compound & method & remark & log10 of an upper bound on the rate constant in s⁻¹ (300 °C, in 100 Pa of N2) \\
\hline
the gas-phase reaction Al(EtCp)Cl2 → Al(EtCp)Cl + Cl & a collision-limit estimate on ωB97M-V//PBE0-D3(BJ) with Lindemann falloff & not checked against measurements & -26.8 \\
gas-phase reaction Si2H6 → SiH4 + SiH2 & transition-state theory on CCSD(T)//ωB97M-V with Lindemann falloff & the same calculation in ωB97M-V missed its lab check on main-group rates; the saddle lies below the separated products & -4.1 \\